Calculations on arsenic tritelluride in C2/m with rVV10 yield a G_Hill of 23.61 GPa, an aggregate Young's modulus Y (VRH) of 58.88 GPa and a VRH Poisson's ratio of 0.247.

With PET-OMat-S (machine-learned potential), we obtain for the Ca2 In1 Pd1(110) surface in P4/mmm (9.9 Å film) a surface energy per unit area of 0.61 J m⁻².

With HSE06, we obtain for Ba1 Br1 Ca1 Sb1 in R-3m a theoretical widest gap in the density of states around E_F of 2.599 eV and a theoretical E_LUMO − E_HOMO of 2.599 eV.

With MACE-MPA-0 (machine-learned potential), we obtain for In2SnSiO6 in P31m a ΔH_f of -1.81 eV atom⁻¹.

Calculations on a thin film exposing the (110) face of ordered Mg0.8Zn0.2Ag (about 9 Å thick) with HSE06 yield an electron work function of 4.10 eV.

With HSE06, we obtain for Sr2Ni4Ga3Sn in C222 an average DOS within approximately ±0.4 eV of the Fermi level of 0.418 states/eV per atom.

With LDA, we obtain for a neutral Zr-on-Sc antisite (site 2 of 3) in Sc5ZrP6 in C2/m (36-atom cell, from the pure elements) (remark: doubtful: it includes the strain energy of another functional's geometry) an E_f of 0.12 eV.

Calculations on K substituting for Cs (9-fold site) in Cs3HSe2O8 in C2/m (1 in 6) with r²SCAN (remark: doubtful: the cells may differ in a second way, such as a distortion that only some of them made, so their differences needn't come from the stated change) yield a theoretical widest gap in the density of states around E_F of 4.450 eV and a theoretical E_LUMO − E_HOMO of 4.450 eV.